DFT results

- HfPdCu4 (space group F-43m): DFT-r2SCAN field gradient Vzz (Hf) 0.00 ×10²¹ V/m², field gradient Vzz (Pd) 0.00 ×10²¹ V/m², field gradient Vzz (Cu) -2.68 ×10²¹ V/m², field gradient's asymmetry (Cu) 0.00, quadrupole coupling size (Cu) 14.3 MHz, highest NQR line (Cu) 7.14 MHz